1. CHNH adsorbed on Al/Ni-terminated NiAl(110) precovered with 5.3 Al(CH3) per nm², 0.94 nm² cell: rev-vdW-DF2 minimum bond length from adsorbed-species carbon to surface nickel 1.96 Å, minimum bond length from adsorbed-species carbon to surface aluminum 2.30 Å, minimum bond length from adsorbed-species nitrogen to surface aluminum 1.92 Å, minimum bond length from adsorbed-species nitrogen to surface nickel 2.03 Å, intramolecular C–H bond length of the adsorbed species 1.11 Å, intramolecular C–N bond length of the adsorbed species 1.39 Å